{"compound": "tetragonal CoPtCu2", "space_group": "P4mm, no. 99", "method": "DFT-PBEsol", "softest optical mode frequency at q = 0 (negative if unstable) [cm⁻¹]": 116.3}
{"compound": "trigonal MgScIr2Ga2", "space_group": "P-3m1, no. 164", "method": "PET-OMat-S (machine-learned potential)", "softest optical mode frequency at q = 0 (negative if unstable) [cm⁻¹]": 77.20}
{"compound": "orthorhombic BaAg2InSn", "space_group": "Imm2, no. 44", "method": "PET-MAD-S 1.6 (machine-learned potential)", "softest optical mode frequency at q = 0 (negative if unstable) [cm⁻¹]": 43.79}
{"compound": "cubic Cr4AlTe8", "space_group": "F-43m, no. 216", "method": "DFT-PBEsol", "softest optical mode frequency at q = 0 (negative if unstable) [cm⁻¹]": 56.21}
{"compound": "tetragonal LiSrBi", "space_group": "P4/nmm, no. 129", "method": "DFT-PBEsol", "softest optical mode frequency at q = 0 (negative if unstable) [cm⁻¹]": 55.47}
{"compound": "CsKPdH4", "space_group": "I-4m2", "method": "PET-MAD-S 1.6 (machine-learned potential)", "softest optical mode frequency at q = 0 (negative if unstable) [cm⁻¹]": 22.57}
{"compound": "hexagonal Ca2Zn3Al", "space_group": "P6_3/mmc, no. 194", "method": "PET-OMat-S (machine-learned potential)", "softest optical mode frequency at q = 0 (negative if unstable) [cm⁻¹]": 76.40}
{"compound": "Pd6SiSb2", "space_group": "P-62m", "method": "MACE-MPA-0 (machine-learned potential)", "softest optical mode frequency at q = 0 (negative if unstable) [cm⁻¹]": 74.62}
{"compound": "orthorhombic BeZnS2", "space_group": "Pna2_1, no. 33", "method": "PET-OMAD-S (machine-learned potential)", "softest optical mode frequency at q = 0 (negative if unstable) [cm⁻¹]": 86.66}
{"compound": "trigonal Li2PdI6", "space_group": "P-31m, no. 162", "method": "rVV10", "softest optical mode frequency at q = 0 (negative if unstable) [cm⁻¹]": 34.90}
{"compound": "Co3PdNi3", "space_group": "I4mm", "method": "MACE-MPA-0 (machine-learned potential)", "softest optical mode frequency at q = 0 (negative if unstable) [cm⁻¹]": 86.96}
{"compound": "VPd2Au2", "space_group": "I4/mmm", "method": "DFT-PBEsol", "softest optical mode frequency at q = 0 (negative if unstable) [cm⁻¹]": 59.35}